First-principles data

When a free-standing (101) film of 6 cation layers cut from anatase (I41/amd) TiO2 (2×1 cell, bare, doped with 2 Y for Ti and 1 O vacancy per 39 Å² cell, dopants in the second cation layer) is calculated with one-shot HSE06 on r2SCAN+rVV10 orbitals and geometries (remark: the same calculation in r2SCAN+rVV10 missed its lab check), the energy of segregation from the film centre (negative if exothermic) is -0.204 eV per Y.
We ran r2SCAN on r2SCAN+rVV10 geometries on a free-standing (001) film of 6 cation layers cut from antipolar orthorhombic (Pbca) Hf0.5Zr0.5O2 (indexed on a 10.0 × 5.2 × 5.1 Å cell, Hf and Zr in alternate planes, bare, doped with 2 Y for Hf and 1 O vacancy per 53 Å² cell, dopants in the outermost cation layer) (remark: the same calculation in r2SCAN+rVV10 missed its lab check; includes a lasting rearrangement of the host; includes a rearrangement of a face with the dopants in the middle) and found that its energy of segregation from the film centre (negative if exothermic) is -0.622 eV per Y.
When a free-standing (101) film of 6 cation layers cut from tetragonal (P42/nmc) ZrO2 (indexed on a 3.6 × 3.6 × 5.2 Å cell, bare, doped with 1 Y for Zr and 1 interstitial H per 45 Å² cell, dopants in the outermost cation layer) is calculated with LDA on r2SCAN+rVV10 geometries (remark: the same calculation in r2SCAN+rVV10 missed its lab check; the doped film is only metastable with the dopants in the middle), the energy of segregation from the film centre (negative if exothermic) is -2.015 eV per Y.
We ran one-shot HSE06 on r2SCAN+rVV10 orbitals and geometries on a free-standing (111) film of 6 cation layers cut from cubic (fluorite, Fm-3m) CeO2 (1×2 cell, bare, doped with 2 Y for Ce and 1 O vacancy per 102 Å² cell, dopants in the outermost cation layer) (remark: the same calculation in r2SCAN+rVV10 missed its lab check) and found that its energy of segregation from the film centre (negative if exothermic) is -0.075 eV per Y.
When a freestanding (-111)-oriented monoclinic HfO2 (P21/c) thin film with a thickness of 6 cation layers (2 × 1 lateral supercell, no passivation, Y_Hf ×2 and V_O ×1 per 87 Å² cell, dopants in the outermost cation plane) is calculated with r2SCAN on r2SCAN+rVV10 geometries (remark: the same calculation in r2SCAN+rVV10 missed its lab check), the energy of segregation from the film centre (negative if exothermic) is -1.267 eV per Y.